First-principles data

AlAs2Ga (Cm) | revPBE+D3 | directional harmonic mean hole mass ⟨1/mh*⟩⁻¹ 0.189 m_e